hydroxylated (-111) face of monoclinic-phase HfO2 bearing 2.3 terminal and 2.3 bridging OH groups per square nanometer, C atom (in C4H10Ga; bonded to 2 H, C and Ga; one of 2 alike) of the adsorbed product of the step O-H* + GaEt3 → O-GaEt2* + C2H6, coverage 0.76 per nm² | PBEsol ΔSCF on r2SCAN+rVV10 geometries (remark: its lab check passed, but had no case like this; the product may have lower forms) | EB(C 1s) (adsorbate-free surface E_vac = 0, calibrated to one experimental line): 288.85 eV
amorphous SiO2 terminated with 2.1 OSiMe3 and 2.1 OH per nm², C atom (in C4H13HfO4; bonded to 3 H and O; C-O 1.44 Å) of reacted Hf(OMe)4 (turned into C4H13HfO4 (with H from the slab, on O)), coverage 0.69 per nm² | PBEsol ΔSCF on r2SCAN+rVV10 geometries (remark: its lab check passed, but had no case like this; one small patch, and a learned potential made the glass; the surface is metastable, as it has a lower form; other products may be lower) | EB(C 1s) (adsorbate-free surface E_vac = 0, calibrated to one experimental line): 291.42 eV